{"formula": "CsNaLaF5", "sg": "C2/c, no. 15", "xc": "r2SCAN meta-GGA", "conduction-band density-of-states effective mass [m0]": 0.60, "CB effective density of states at 300 K [cm⁻³]": 1.2e+19, "energy difference between the first and second conduction bands [eV]": 0.61, "hole effective mass mh* [m0]": 10, "valence band DOS mass [m0]": 15, "effective density of states in the valence band at 300 K [cm⁻³]": 1.4e+21}
{"formula": "Ca3Co2H12", "sg": "P-3m1, no. 164", "xc": "r2SCAN meta-GGA", "conduction-band density-of-states effective mass [m0]": 3.6, "CB effective density of states at 300 K [cm⁻³]": 1.7e+20, "energy difference between the first and second conduction bands [eV]": 0.67, "hole effective mass mh* [m0]": 45, "valence band DOS mass [m0]": 45, "effective density of states in the valence band at 300 K [cm⁻³]": 7.5e+21}
{"formula": "ZrS2", "sg": "C2/m, no. 12", "xc": "r2SCAN meta-GGA", "conduction-band density-of-states effective mass [m0]": 1.8, "CB effective density of states at 300 K [cm⁻³]": 6.2e+19, "energy difference between the first and second conduction bands [eV]": 0.03, "hole effective mass mh* [m0]": 0.90, "valence band DOS mass [m0]": 1.3, "effective density of states in the valence band at 300 K [cm⁻³]": 3.9e+19}
{"formula": "LiBiSnCl6", "sg": "P-31c", "xc": "r2SCAN+rVV10", "conduction-band density-of-states effective mass [m0]": 3.7, "CB effective density of states at 300 K [cm⁻³]": 1.8e+20, "energy difference between the first and second conduction bands [eV]": 0.00, "hole effective mass mh* [m0]": 0.82, "valence band DOS mass [m0]": 0.78, "effective density of states in the valence band at 300 K [cm⁻³]": 1.7e+19}
{"formula": "Rb2Ca2USe6", "sg": "C2/m, no. 12", "xc": "r2SCAN+rVV10", "conduction-band density-of-states effective mass [m0]": 31, "CB effective density of states at 300 K [cm⁻³]": 4.3e+21, "energy difference between the first and second conduction bands [eV]": 0.27, "hole effective mass mh* [m0]": 2.6, "valence band DOS mass [m0]": 3.1, "effective density of states in the valence band at 300 K [cm⁻³]": 1.4e+20}
{"formula": "Pr2RhNpO8", "sg": "P-1, no. 2", "xc": "r2SCAN meta-GGA", "conduction-band density-of-states effective mass [m0]": 4.7, "CB effective density of states at 300 K [cm⁻³]": 2.5e+20, "separation between the lowest conduction band and the next one of the same spin [eV]": 1.10, "ΔE from CBM to opposite-spin CBM [eV]": 1.16, "hole effective mass mh* [m0]": 5.0, "valence band DOS mass [m0]": 4.5}
{"formula": "K3Y3TcO8", "sg": "R-3m, no. 166", "xc": "r2SCAN meta-GGA", "conduction-band density-of-states effective mass [m0]": 5.3, "CB effective density of states at 300 K [cm⁻³]": 3e+20, "separation between the lowest conduction band and the next one of the same spin [eV]": 0.10, "hole effective mass mh* [m0]": 3.1, "valence band DOS mass [m0]": 4.2, "effective density of states in the valence band at 300 K [cm⁻³]": 2.1e+20}
{"formula": "Ba2ZnSi2O7", "sg": "C2/c", "xc": "r2SCAN meta-GGA", "conduction-band density-of-states effective mass [m0]": 0.43, "CB effective density of states at 300 K [cm⁻³]": 7.1e+18, "energy difference between the first and second conduction bands [eV]": 0.91, "hole effective mass mh* [m0]": 3.3, "valence band DOS mass [m0]": 4.2, "effective density of states in the valence band at 300 K [cm⁻³]": 2.2e+20}
{"formula": "Rb2Mn(SO4)F3", "sg": "P21/c, no. 14", "xc": "r2SCAN+U", "conduction-band density-of-states effective mass [m0]": 16, "CB effective density of states at 300 K [cm⁻³]": 1.7e+21, "separation between the lowest conduction band and the next one of the same spin [eV]": 0.00, "hole effective mass mh* [m0]": 8.4, "valence band DOS mass [m0]": 7.3, "effective density of states in the valence band at 300 K [cm⁻³]": 5e+20}
{"formula": "Rb3Rh2H9", "sg": "P63/mmc, no. 194", "xc": "r2SCAN meta-GGA", "conduction-band density-of-states effective mass [m0]": 2.5, "CB effective density of states at 300 K [cm⁻³]": 1e+20, "energy difference between the first and second conduction bands [eV]": 0.24, "valence band DOS mass [m0]": 20, "effective density of states in the valence band at 300 K [cm⁻³]": 2.3e+21, "energy offset between the first and second valence bands [eV]": 0.00}
{"formula": "C8H6N6NiZn", "sg": "C2/c, no. 15", "xc": "r2SCAN+rVV10", "conduction-band density-of-states effective mass [m0]": 3.1, "CB effective density of states at 300 K [cm⁻³]": 1.3e+20, "energy difference between the first and second conduction bands [eV]": 0.00, "valence band DOS mass [m0]": 29, "effective density of states in the valence band at 300 K [cm⁻³]": 4e+21, "energy offset between the first and second valence bands [eV]": 0.00}
{"formula": "Ca2MnPtO6", "sg": "C2/m, no. 12", "xc": "r2SCAN+U", "conduction-band density-of-states effective mass [m0]": 3.0, "CB effective density of states at 300 K [cm⁻³]": 1.3e+20, "separation between the lowest conduction band and the next one of the same spin [eV]": 0.04, "hole effective mass mh* [m0]": 2.6, "valence band DOS mass [m0]": 5.7, "effective density of states in the valence band at 300 K [cm⁻³]": 3.4e+20}
{"formula": "Na3LiAt4", "sg": "Cmmm, no. 65", "xc": "r2SCAN+rVV10", "conduction-band density-of-states effective mass [m0]": 0.21, "CB effective density of states at 300 K [cm⁻³]": 2.4e+18, "energy difference between the first and second conduction bands [eV]": 1.17, "hole effective mass mh* [m0]": 1.4, "valence band DOS mass [m0]": 4.2, "effective density of states in the valence band at 300 K [cm⁻³]": 2.1e+20}
{"formula": "K2Cd2PoO6", "sg": "C2/m, no. 12", "xc": "r2SCAN meta-GGA", "conduction-band density-of-states effective mass [m0]": 0.52, "CB effective density of states at 300 K [cm⁻³]": 9.4e+18, "energy difference between the first and second conduction bands [eV]": 3.12, "hole effective mass mh* [m0]": 6.3, "valence band DOS mass [m0]": 11, "effective density of states in the valence band at 300 K [cm⁻³]": 9.6e+20}
{"formula": "AgSnSeF", "sg": "P4/nmm, no. 129", "xc": "r2SCAN meta-GGA", "conduction-band density-of-states effective mass [m0]": 0.81, "CB effective density of states at 300 K [cm⁻³]": 1.8e+19, "energy difference between the first and second conduction bands [eV]": 0.64, "hole effective mass mh* [m0]": 0.57, "valence band DOS mass [m0]": 4.6, "effective density of states in the valence band at 300 K [cm⁻³]": 2.5e+20}
{"formula": "Ag(C6H4N2)2(NO3)", "sg": "C2, no. 5", "xc": "r2SCAN+rVV10", "conduction-band density-of-states effective mass [m0]": 3.5, "CB effective density of states at 300 K [cm⁻³]": 1.7e+20, "energy difference between the first and second conduction bands [eV]": 0.06, "hole effective mass mh* [m0]": 5.1, "valence band DOS mass [m0]": 4.7, "effective density of states in the valence band at 300 K [cm⁻³]": 2.5e+20}
{"formula": "CsRbAuAs", "sg": "Ama2, no. 40", "xc": "r2SCAN+rVV10", "conduction-band density-of-states effective mass [m0]": 1.0, "CB effective density of states at 300 K [cm⁻³]": 2.7e+19, "energy difference between the first and second conduction bands [eV]": 0.30, "hole effective mass mh* [m0]": 2.0, "valence band DOS mass [m0]": 2.0, "effective density of states in the valence band at 300 K [cm⁻³]": 7.1e+19}
{"formula": "Li4TiO4", "sg": "Cmcm, no. 63", "xc": "r2SCAN meta-GGA", "conduction-band density-of-states effective mass [m0]": 11, "CB effective density of states at 300 K [cm⁻³]": 9.1e+20, "energy difference between the first and second conduction bands [eV]": 0.10, "hole effective mass mh* [m0]": 4.2, "valence band DOS mass [m0]": 10, "effective density of states in the valence band at 300 K [cm⁻³]": 8.3e+20}
{"formula": "BiAsTeSe2", "sg": "R3m, no. 160", "xc": "r2SCAN+rVV10", "conduction-band density-of-states effective mass [m0]": 0.14, "CB effective density of states at 300 K [cm⁻³]": 1.3e+18, "energy difference between the first and second conduction bands [eV]": 0.62, "hole effective mass mh* [m0]": 0.32, "valence band DOS mass [m0]": 0.32, "effective density of states in the valence band at 300 K [cm⁻³]": 4.5e+18}
{"formula": "MgGa4O7", "sg": "C2/c, no. 15", "xc": "r2SCAN meta-GGA", "conduction-band density-of-states effective mass [m0]": 0.33, "CB effective density of states at 300 K [cm⁻³]": 4.8e+18, "energy difference between the first and second conduction bands [eV]": 3.15, "hole effective mass mh* [m0]": 4.3, "valence band DOS mass [m0]": 4.0, "effective density of states in the valence band at 300 K [cm⁻³]": 2e+20}
{"formula": "ZrW2O8", "sg": "P-3m1, no. 164", "xc": "r2SCAN+rVV10", "conduction-band density-of-states effective mass [m0]": 1.9, "CB effective density of states at 300 K [cm⁻³]": 6.6e+19, "energy difference between the first and second conduction bands [eV]": 0.00, "hole effective mass mh* [m0]": 3.9, "valence band DOS mass [m0]": 12, "effective density of states in the valence band at 300 K [cm⁻³]": 1.1e+21}
{"formula": "C15H10N2OS", "sg": "P-1, no. 2", "xc": "r2SCAN+rVV10", "conduction-band density-of-states effective mass [m0]": 15, "CB effective density of states at 300 K [cm⁻³]": 1.5e+21, "energy difference between the first and second conduction bands [eV]": 0.00, "hole effective mass mh* [m0]": 4.2, "valence band DOS mass [m0]": 8.4, "effective density of states in the valence band at 300 K [cm⁻³]": 6.1e+20}
{"formula": "K2MoBr4F2", "sg": "Fmmm, no. 69", "xc": "r2SCAN+U+rVV10", "conduction-band density-of-states effective mass [m0]": 5.3, "CB effective density of states at 300 K [cm⁻³]": 3.1e+20, "separation between the lowest conduction band and the next one of the same spin [eV]": 1.09, "hole effective mass mh* [m0]": 12, "valence band DOS mass [m0]": 7.5, "effective density of states in the valence band at 300 K [cm⁻³]": 5.2e+20}
{"formula": "K3SmTb2O6", "sg": "C2/m", "xc": "r2SCAN meta-GGA", "conduction-band density-of-states effective mass [m0]": 1.5, "CB effective density of states at 300 K [cm⁻³]": 4.5e+19, "energy difference between the first and second conduction bands [eV]": 0.72, "hole effective mass mh* [m0]": 2.3, "valence band DOS mass [m0]": 4.4, "effective density of states in the valence band at 300 K [cm⁻³]": 2.3e+20}
{"formula": "HfTi2Pt4Sb4", "sg": "I-42m, no. 121", "xc": "r2SCAN meta-GGA", "conduction-band density-of-states effective mass [m0]": 1.1, "CB effective density of states at 300 K [cm⁻³]": 2.9e+19, "energy difference between the first and second conduction bands [eV]": 0.14, "hole effective mass mh* [m0]": 1.0, "valence band DOS mass [m0]": 3.3, "effective density of states in the valence band at 300 K [cm⁻³]": 1.5e+20}
{"formula": "CuAl2AsSe2", "sg": "I-4m2, no. 119", "xc": "r2SCAN meta-GGA", "conduction-band density-of-states effective mass [m0]": 0.23, "CB effective density of states at 300 K [cm⁻³]": 2.8e+18, "energy difference between the first and second conduction bands [eV]": 0.88, "hole effective mass mh* [m0]": 0.89, "valence band DOS mass [m0]": 2.0, "effective density of states in the valence band at 300 K [cm⁻³]": 7e+19}
{"formula": "CsK5F6", "sg": "C2/m, no. 12", "xc": "r2SCAN meta-GGA", "conduction-band density-of-states effective mass [m0]": 0.52, "CB effective density of states at 300 K [cm⁻³]": 9.4e+18, "energy difference between the first and second conduction bands [eV]": 1.73, "hole effective mass mh* [m0]": 20, "valence band DOS mass [m0]": 36, "effective density of states in the valence band at 300 K [cm⁻³]": 5.4e+21}
{"formula": "RaCo2(AsO4)2", "sg": "R-3, no. 148", "xc": "r2SCAN+U", "conduction-band density-of-states effective mass [m0]": 0.25, "CB effective density of states at 300 K [cm⁻³]": 3.1e+18, "separation between the lowest conduction band and the next one of the same spin [eV]": 1.86, "ΔE from CBM to opposite-spin CBM [eV]": 0.19, "hole effective mass mh* [m0]": 15, "valence band DOS mass [m0]": 15}
{"formula": "ScPO4", "sg": "P6422", "xc": "r2SCAN meta-GGA", "conduction-band density-of-states effective mass [m0]": 3.1, "CB effective density of states at 300 K [cm⁻³]": 1.4e+20, "energy difference between the first and second conduction bands [eV]": 0.01, "hole effective mass mh* [m0]": 5.1, "valence band DOS mass [m0]": 9.5, "effective density of states in the valence band at 300 K [cm⁻³]": 7.3e+20}
{"formula": "BaTi4N6", "sg": "Cmcm, no. 63", "xc": "r2SCAN meta-GGA", "conduction-band density-of-states effective mass [m0]": 2.0, "CB effective density of states at 300 K [cm⁻³]": 7.1e+19, "energy difference between the first and second conduction bands [eV]": 0.00, "hole effective mass mh* [m0]": 1.2, "valence band DOS mass [m0]": 2.3, "effective density of states in the valence band at 300 K [cm⁻³]": 8.9e+19}
{"formula": "K2Pd3Te4", "sg": "Fmmm, no. 69", "xc": "r2SCAN+rVV10", "conduction-band density-of-states effective mass [m0]": 0.70, "CB effective density of states at 300 K [cm⁻³]": 1.5e+19, "energy difference between the first and second conduction bands [eV]": 1.05, "hole effective mass mh* [m0]": 0.63, "valence band DOS mass [m0]": 0.96, "effective density of states in the valence band at 300 K [cm⁻³]": 2.4e+19}
{"formula": "Li2TlSb", "sg": "Fm-3m, no. 225", "xc": "r2SCAN meta-GGA", "conduction-band density-of-states effective mass [m0]": 0.80, "CB effective density of states at 300 K [cm⁻³]": 1.8e+19, "energy difference between the first and second conduction bands [eV]": 0.06, "hole effective mass mh* [m0]": 0.090, "valence band DOS mass [m0]": 0.24, "effective density of states in the valence band at 300 K [cm⁻³]": 2.9e+18}